Calculated properties

amorphous Si3N4 with 4.3 NH2 and 4.3 NH per nm², reaction N-H* + MoOF4 → N-MoOF3* + HF at a full inhibitor layer of acetylacetone (enol) (bound by Hacac + NH2* → C5H7O2* + NH3; 3.4 per nm²), less one molecule per cell,, 1.16 nm² cell
functional: r2SCAN+rVV10
remark: one patch of a glass that a learned potential made; the slab has a lower form
interatomic distance between the reacting molybdenum and nitrogen atoms at the transition state: 2.04 angstrom
interatomic distance between the reacting nitrogen and hydrogen atoms at the transition state: 1.42 angstrom
interatomic distance between the reacting molybdenum and fluorine atoms at the transition state: 2.33 angstrom
interatomic distance between the reacting hydrogen and fluorine atoms at the transition state: 1.05 angstrom

reaction in water in which HO2⁻ retains its O–O bond while cleaving the Ge–O bond of a Ge(OH)3-OGe(OH)3 cluster used to model GeO2, 3 further explicit waters, etchant at 1 mol/L, associative path
functional: LC-ωPBE-D3(BJ)/SMD//B3LYP-D4
remark: this method missed its lab check; the change with temperature is unreliable
log10 of the Eyring rate constant per bond (s⁻¹) at 80 °C and 1 M etchant: 6.3

diarsenic triselenide (As2Se3) (C2/m), silicon-on-arsenic substitution (Si_As), on the 4i site with 6 Se neighbours at a mean 2.68 Å
functional: r2SCAN+rVV10
Bader charge of the Si atom in charge state +1: 1.78 e

gas-phase dissociation Nb(NtBu)(OH)2 → Nb(OH)2 + NtBu
functional: PBE0-D3(BJ)//ωB97X-D3(BJ)
remark: not checked against measurements
bond dissociation energy D_0: 4.99 eV

transfer of one H atom from adsorbed Cp to the Mo(110) surface to leave adsorbed cyclo[CCHCHCHCH]
functional: optB88-vdW//rev-vdW-DF2
remark: the same calculation in rev-vdW-DF2 missed its lab check
activation energy (Ea) relative to the adsorbed reactant state: 0.80 eV

Si(001)-(2×1) with no spectator adsorbates around the reaction site, reaction SiH2* → SiH* + H* (decomposition of an adsorbed fragment; the group's H moves to a surface Si atom that is two bonds from its site) bridging the two atoms of one dimer (Si and Si), 2.36 nm² cell
functional: transition-state theory on HSE06-D3(BJ)//r2SCAN+rVV10
remark: r2SCAN+rVV10 missed its lab check on barriers; the path was followed in a higher electronic state
log10 of the rate coefficient for crossing the barrier, in s⁻¹, at 400 °C: 4.4
log10 of the rate coefficient for crossing the barrier, in s⁻¹, at 600 °C: 6.4
log10 of the rate coefficient for crossing the barrier, in s⁻¹, at 800 °C: 7.7
log10 of the rate coefficient for crossing the barrier, in s⁻¹, at 1000 °C: 8.5

bare GaAs(001)-c(4×4) (β structure), neutral Bi atom on As's site, 1.28 nm² cell
functional: HSE06-D3(BJ)//r2SCAN+rVV10
remark: r2SCAN+rVV10 missed its lab check
segregation energy from the eighth atomic layer to the top atomic layer (negative if favourable): -1.41 eV
segregation energy from the eighth atomic layer to the second atomic layer (a fourfold site next to two anions) (negative if favourable): -0.56 eV
segregation energy from the eighth atomic layer to the second atomic layer (a threefold site next to one anion) (negative if favourable): -0.98 eV
segregation energy from the eighth atomic layer to the fourth atomic layer (negative if favourable): -0.27 eV
segregation energy from the eighth atomic layer to the sixth atomic layer (negative if favourable): 0.05 eV

gas-phase dissociative ionization e⁻ + Mo(MeCp)(CO)(NO) → Mo(MeCp)(CO)⁺ + NO + 2 e⁻
functional: r2SCAN-D4//ωB97X-D3(BJ)
remark: not checked against measurements
thermochemical threshold Eth(0 K): 10.03 eV